crystal, symmetry, functional, result
AgCu2VSe4, "P-42m, no. 111", HSE, calculated band gap 1.59 eV
DyPtCuGe2, "P4/nmm, no. 129", GGA-PBE, formation energy from the elements -0.69 eV/atom
BaPtCl6, "R-3, no. 148", HSE, calculated E_g^dir 3.26 eV
NaHg2O2I, "P6_222, no. 180", "PBEsol, Reuss's bound at 300 K", PBEsol Reuss bulk modulus K_R at 300 K 29 GPa